Crystal  Space group  Case  Theory  Result
trigonal CuCoZr₂Ge₂(0001)  P3m1  -  the study of adsorption in HSE06 (starting from r2SCAN's structures)  H adsorption energy (HSE06) -1.07 eV; N adsorption energy (HSE06) -3.98 eV; E_ads(H) − E_ads(N) (HSE06) 2.92 eV
tetragonal Tm₂Ba₃O₆  I4/mmm  -  r2SCAN meta-GGA  crystal density 7.04 g/cm3; formation energy with respect to competing phases 27 meV/atom
rhombohedral ZrGeO₃  R3̄  -  diffusion Monte Carlo on cohesion (with LDA's fixed nodes)  E_coh (DMC) 6.21 eV atom⁻¹
orthorhombic InBiTe  Pnma  neutral vacant indium site (Va_{In}), indium-rich environment  r2SCAN+rVV10  ΔE_f 2.14 eV